SrPdP (space group P63/mmc) by PET-OMAD-S (machine-learned potential) => shear modulus (VRH average) 34.03 GPa, polycrystalline Young's modulus (Hill) 89.01 GPa, elastic stiffness constant C11 151.1 GPa, elastic stiffness constant C12 89.99 GPa, elastic stiffness constant C13 37.51 GPa, elastic stiffness constant C33 99.89 GPa
Sn2Si8GeC (space group Cm) by DFT-HSE06 => shear modulus (VRH average) 63.37 GPa, polycrystalline Young's modulus (Hill) 154.7 GPa, highest phonon frequency at q = 0 for the cell used in the calculation 690.3 cm⁻¹, ΔE_mix vs. P3m1 SnSi4C and P3m1 SnSi4Ge 16.06 meV per atom, VRH Poisson's ratio 0.221, estimated Vickers hardness (empirical correlation) 9.568 GPa
RbRhF6 (space group R-3m) by PET-OMat-S (machine-learned potential) => shear modulus (VRH average) 5.45 GPa, polycrystalline Young's modulus (Hill) 14.59 GPa, elastic stiffness constant C11 26.12 GPa, elastic stiffness constant C12 14.04 GPa, elastic stiffness constant C13 6.68 GPa, elastic stiffness constant C33 29.10 GPa
ScAgTe2 (space group P-421m) by DFT-PBEsol => shear modulus (VRH average) 25.50 GPa, polycrystalline Young's modulus (Hill) 66.03 GPa, elastic stiffness constant C11 76.58 GPa, elastic stiffness constant C12 36.52 GPa, elastic stiffness constant C13 46.32 GPa
Cs2RbIrH6 (space group Fm-3m) by DFT-PBEsol => shear modulus (VRH average) 13.41 GPa, polycrystalline Young's modulus (Hill) 33.98 GPa, elastic stiffness constant C11 41.63 GPa, elastic stiffness constant C12 15.59 GPa, elastic stiffness constant C44 13.68 GPa, VRH Poisson's ratio 0.267
AgCuHgSiSe4 (space group I-4) by PET-OMat-S (machine-learned potential) => shear modulus (VRH average) 18.83 GPa, polycrystalline Young's modulus (Hill) 50.46 GPa, elastic stiffness constant C11 69.26 GPa, elastic stiffness constant C12 45.35 GPa, elastic stiffness constant C13 44.49 GPa, elastic stiffness constant C33 65.42 GPa
ZrTa2NbB4 (space group Pmm2) by PET-MAD-S 1.6 (machine-learned potential) => shear modulus (VRH average) 175.7 GPa, polycrystalline Young's modulus (Hill) 417.4 GPa, VRH Poisson's ratio 0.188, vL (polycrystal) 6.641 km s⁻¹, polycrystalline shear wave velocity 4.117 km s⁻¹, elastic Debye temperature θD 593.6 K
Ba3Sc2ZrO9 (space group P-3m1) by MACE-MPA-0 (machine-learned potential) => shear modulus (VRH average) 54.26 GPa, polycrystalline Young's modulus (Hill) 141.8 GPa, elastic stiffness constant C11 191.2 GPa, elastic stiffness constant C12 82.80 GPa, elastic stiffness constant C13 92.92 GPa, elastic stiffness constant C33 179.4 GPa
BaHBr2 (space group P2/m) by PET-OMat-S (machine-learned potential) => shear modulus (VRH average) 7.83 GPa, polycrystalline Young's modulus (Hill) 21.13 GPa, VRH Poisson's ratio 0.350, vL (polycrystal) 2.868 km s⁻¹, polycrystalline shear wave velocity 1.379 km s⁻¹, elastic Debye temperature θD 148.4 K
ordered Si0.5Ge0.3Sn0.2 (space group R3m) by PET-OMat-S (machine-learned potential) => shear modulus (VRH average) 39.49 GPa, polycrystalline Young's modulus (Hill) 97.61 GPa, elastic stiffness constant C11 118.0 GPa, elastic stiffness constant C12 33.05 GPa, elastic stiffness constant C13 30.47 GPa, elastic stiffness constant C33 130.7 GPa
TaAs (space group I41md) by PET-OMAD-S (machine-learned potential) => shear modulus (VRH average) 91.51 GPa, polycrystalline Young's modulus (Hill) 234.6 GPa, elastic stiffness constant C11 288.5 GPa, elastic stiffness constant C12 156.4 GPa, elastic stiffness constant C13 126.9 GPa, elastic stiffness constant C33 231.9 GPa
Na2LaBiTe3S (space group Pm) by DFT-PBEsol => shear modulus (VRH average) 15.74 GPa, polycrystalline Young's modulus (Hill) 40.11 GPa, highest phonon frequency at q = 0 for the cell used in the calculation 210.2 cm⁻¹, ΔE_mix vs. P2/m Na2LaBiTe4 and P2/m Na2LaBiS4 4.925 meV per atom, VRH Poisson's ratio 0.275, vL (polycrystal) 3.043 km s⁻¹
Hf3TaPd2Si4 (space group Cm) by MACE-MPA-0 (machine-learned potential) => shear modulus (VRH average) 96.21 GPa, polycrystalline Young's modulus (Hill) 245.2 GPa, highest phonon frequency at q = 0 for the cell used in the calculation 419.9 cm⁻¹, ΔE_mix vs. Immm Hf2PdSi2 and Immm Ta2PdSi2 7.357 meV per atom, VRH Poisson's ratio 0.274, vL (polycrystal) 5.378 km s⁻¹
KRbTlI3 (space group C2/c) by PET-MAD-S 1.6 (machine-learned potential) => shear modulus (VRH average) 6.01 GPa, polycrystalline Young's modulus (Hill) 15.45 GPa, highest phonon frequency at q = 0 for the cell used in the calculation 112.3 cm⁻¹, ΔE_mix vs. Immm K2TlI3 and Immm Rb2TlI3 1.793 meV per atom, VRH Poisson's ratio 0.285, vL (polycrystal) 2.168 km s⁻¹
PbGe2 (space group Imm2) by MACE-MPA-0 (machine-learned potential) => shear modulus (VRH average) 17.43 GPa, polycrystalline Young's modulus (Hill) 45.93 GPa, VRH Poisson's ratio 0.317, vL (polycrystal) 3.113 km s⁻¹, polycrystalline shear wave velocity 1.611 km s⁻¹, elastic Debye temperature θD 174.7 K
ZrGeO4 (space group C2/m) by DFT-PBEsol => shear modulus (VRH average) 28.87 GPa, polycrystalline Young's modulus (Hill) 81.10 GPa, VRH Poisson's ratio 0.404, vL (polycrystal) 6.076 km s⁻¹, polycrystalline shear wave velocity 2.435 km s⁻¹
BaN2 (space group I4/mmm) by PET-OMAD-S (machine-learned potential) => shear modulus (VRH average) 20.97 GPa, polycrystalline Young's modulus (Hill) 56.71 GPa, elastic stiffness constant C11 76.23 GPa, elastic stiffness constant C12 68.12 GPa, elastic stiffness constant C13 14.12 GPa, elastic stiffness constant C33 255.6 GPa
LaZnAs (space group P63/mmc) by PET-MAD-S 1.6 (machine-learned potential) => shear modulus (VRH average) 25.46 GPa, polycrystalline Young's modulus (Hill) 67.96 GPa, elastic stiffness constant C11 104.2 GPa, elastic stiffness constant C12 71.82 GPa, elastic stiffness constant C13 46.90 GPa, elastic stiffness constant C33 87.64 GPa
AlGaSe5 (space group I-4) by SevenNet-0 (machine-learned potential) => shear modulus (VRH average) 13.34 GPa, polycrystalline Young's modulus (Hill) 32.02 GPa, highest phonon frequency at q = 0 for the cell used in the calculation 342.2 cm⁻¹, ΔE_mix vs. I4/m Ga2Se5 and I4/m Al2Se5 0.449 meV per atom, VRH Poisson's ratio 0.200, vL (polycrystal) 2.847 km s⁻¹
K4Pt2S2TeSe (space group Cm) by PET-OMAD-S (machine-learned potential) => shear modulus (VRH average) 14.35 GPa, polycrystalline Young's modulus (Hill) 37.19 GPa, VRH Poisson's ratio 0.296, vL (polycrystal) 3.104 km s⁻¹, polycrystalline shear wave velocity 1.671 km s⁻¹, elastic Debye temperature θD 186.5 K
CuScSe2 (space group I-42d) by DFT-PBEsol => shear modulus (VRH average) 8.65 GPa, polycrystalline Young's modulus (Hill) 24.87 GPa, elastic stiffness constant C11 74.87 GPa, elastic stiffness constant C12 57.78 GPa, elastic stiffness constant C13 62.72 GPa
Al6AsPS4 (space group C2/m) by PET-MAD-S 1.6 (machine-learned potential) => shear modulus (VRH average) 42.35 GPa, polycrystalline Young's modulus (Hill) 109.3 GPa, VRH Poisson's ratio 0.291, vL (polycrystal) 6.655 km s⁻¹, polycrystalline shear wave velocity 3.614 km s⁻¹, elastic Debye temperature θD 467.8 K
InPO4 (space group I41/amd) by PET-OMAD-S (machine-learned potential) => shear modulus (VRH average) 62.34 GPa, polycrystalline Young's modulus (Hill) 164.1 GPa, elastic stiffness constant C11 236.1 GPa, elastic stiffness constant C12 41.34 GPa, elastic stiffness constant C13 125.6 GPa, elastic stiffness constant C33 384.5 GPa
HgZn2S2Te (space group P3m1) by PET-OMat-S (machine-learned potential) => shear modulus (VRH average) 21.25 GPa, polycrystalline Young's modulus (Hill) 55.90 GPa, elastic stiffness constant C11 82.17 GPa, elastic stiffness constant C12 34.42 GPa, elastic stiffness constant C13 31.51 GPa, elastic stiffness constant C33 95.99 GPa